Ir in place of one Rh atom in the top plane of the Rh(111) surface by BEEF-vdW on rescaled rev-vdW-DF2 geometries (remark: the same calculation in rev-vdW-DF2 missed its lab check on pure metals) -> Ir-for-Rh substitution energy vs. solid iridium and rhodium 0.09 eV, ΔE_seg (this site minus the equivalent site at 4.3 Å depth) 0.15 eV
gas-phase reaction Rh(iPr-amd)3 → Rh(iPr-amd)2 + iPr-amd, iPr-amd: N,N'-diisopropylacetamidinato by a collision-limit estimate on r2SCAN-D4//PBE0-D3(BJ) (remark: not checked against measurements) -> log10 k∞ (s⁻¹), upper bound, 300 °C 0.4
monoclinic Ga₂O₃, Li_{Ga}–Ti_{Ga} pair, charge +1, spin 1, on the Ga site with 4 O at a mean 1.84 Å and the Ga site with 6 O at a mean 2.00 Å, about C1 symmetry, nucleus: O with 3 Ga at 1.85 to 2.01 Å, 3.93 Å from the atom with the most spin by DD-PBE0 on HSE06 geometries -> Fermi contact hyperfine coupling a_iso of ¹⁷O -21.2 MHz, ¹⁷O anisotropic HFCC A_aniso (A∥ = A_iso + 2A_aniso) -13.8 MHz, quadrupolar coupling constant χ of oxygen-17 2.81 MHz, net unpaired spin inside the atomic Voronoi polyhedron 0.157 electrons
fluorinated α-Al2O3(0001), with 15.3 F per nm², reaction Al(OiPr)3* → Al vacancy + Al(OiPr)3(g) at a top Al atom (originally bonded to 3 O and 3 F), 1.37 nm² cell by ωB97M-V//r2SCAN+rVV10 (remark: not checked against measurements; a state may be metastable) -> E_des(etch product) 3.70 eV